First-principles data

| crystal | symmetry | system | theory | result |
|---|---|---|---|---|
| orthorhombic Sr2Cu | #62 | (010) surface plane, t_film = 4.3 Å | PBEsol | electron work function 2.6 eV |
| trigonal CoNiAl3 | #156 | - | r2SCAN | mean atomic volume 13 Å³/atom |